r2SCAN+rVV10 run on otherwise H-passivated (110) surface of Si, band of the bend of SiH bonded to Si (mixed with the bend of SiH bonded to three Si; one mode per cell) at the reacting site after the step SiH2Cl* → SiH* + HCl(g) (at two bonded surface atoms (Si-SiH2Cl and Si-H)), 1.3 nm² cell (remark: not checked against measurements; this method's intensities are noisy on Si and Ge, and weak ones by twofold or more; the product may have lower forms) finished: infrared intensity (per cell, field normal to the surface) = 2.3 km/mol